Calculated properties

r2SCAN+U gives YCrO4 (P2_1/c) a volume magnetization μ0M of 0.16 T. r2SCAN gives TiAuIn (P6_3/mmc) a Ti 3d partial density of states at the Fermi level per eV per Ti atom of 0.88, an Au 5d partial density of states at the Fermi level per eV per Au atom of 0.073, an In 5s partial density of states at the Fermi level per eV per In atom of 0.009 and an In 5p partial density of states at the Fermi level per eV per In atom of 0.20.